Compound & Space group & Functional & Remark & Alloy formation enthalpy from the Imm2 parent compounds Ga4AlP4Sb and Ga4AlN4Sb [meV/atom] \\
\hline
AlGa4PN3Sb & Cm & LDA & doubtful: it includes the strain energy of another functional's geometry & 87.44 \\